DFT results

| Crystal | Symmetry | System | Theory | Remark | Result |
|---|---|---|---|---|---|
| NaB6C | Amm2 | biaxially strained by +3% in the (001) plane | rMGGAC | - | hole conductivity effective mass (directional harmonic mean) 0.571 m₀ |
| PbCd3S4 | Pm | +0.75% biaxial strain in the (001) plane | DFT (PBEsol) | - | hole conductivity effective mass (directional harmonic mean) 0.841 m₀; strain energy Es 0.508 meV per atom; mean in-plane stress σ∥ (positive = tensile) 0.476 GPa |
| cadmium manganese telluride (CdMnTe2) | Cm | biaxially strained by +1% in the (001) plane | r2SCAN meta-GGA | - | hole conductivity effective mass (directional harmonic mean) 0.375 m₀; largest atomic spin magnetic moment 4.391 μB; strain energy Es 1.369 meV per atom; mean in-plane stress σ∥ (positive = tensile) 0.630 GPa |
| α-quartz SiO2 | P3221 | - | DFT (PBEsol) | doubtful | hole conductivity effective mass (directional harmonic mean) 3.308 m₀ |
| MgZnS2 | Pmc21 | -1.2% uniaxial strain along [010] | PBEsol+D3(BJ) | - | hole conductivity effective mass (directional harmonic mean) 0.658 m₀ |
| Mg2Cd3S4Se | Imm2 | at the lattice parameters of Mg2Zn3S4Se | r2SCAN meta-GGA | - | hole conductivity effective mass (directional harmonic mean) 0.510 m₀ |
| lithium scandium bismuth oxide (LiSc2BiO6) | R3 | biaxially strained by -2.25% in the (0001) plane, cell otherwise fixed | DFT (PBEsol) | doubtful | hole conductivity effective mass (directional harmonic mean) 1.782 m₀ |
| Cs5AuAs2 | R-3m | - | DFT (PBEsol) | - | hole conductivity effective mass (directional harmonic mean) 0.626 m₀; GH 6.70 GPa; isotropic Young's modulus in the Voigt–Reuss–Hill (VRH) scheme 17.76 GPa; stiffness matrix element C11 30.07 GPa; stiffness matrix element C12 14.93 GPa |
| hexagonal mercury oxide | - | biaxially strained by +1.5% in the (10-10) plane | PBEsol+D3 | doubtful | hole conductivity effective mass (directional harmonic mean) 1.877 m₀ |
| silver thallium zirconium sulfide (Ag3TlZrS4) | P-43m | biaxially strained by +1% in the (001) plane | DFT (PBEsol) | - | hole conductivity effective mass (directional harmonic mean) 0.755 m₀; strain energy Es 1.101 meV per atom; mean in-plane stress σ∥ (positive = tensile) 0.710 GPa |
| CsZnAs3O6 | R3 | - | r2SCAN meta-GGA | doubtful | hole conductivity effective mass (directional harmonic mean) 1.307 m₀ |
| CN6O | Pnma | - | rev-vdW-DF2 | doubtful | hole conductivity effective mass (directional harmonic mean) 3.593 m₀ |
| strontium zirconium titanium oxide (Sr2ZrTiO6) | P21/c | - | DFT (PBEsol) | doubtful | hole conductivity effective mass (directional harmonic mean) 4.500 m₀ |
| CH4N2Se | Pmc21 | +3.6% shear deformation between [100] and [001] | rVV10 | doubtful | hole conductivity effective mass (directional harmonic mean) 1.044 m₀ |
| In3AlGa2P3Sb3 | P31m | - | TASK | - | hole conductivity effective mass (directional harmonic mean) 0.194 m₀ |
| Sc2BiSbO8 | Cmmm | - | r2SCAN+rVV10 | - | hole conductivity effective mass (directional harmonic mean) 1.678 m₀ |